At the DFT (r2SCAN) level, orthorhombic W₂C shows a volume of 12.4 Å³/atom.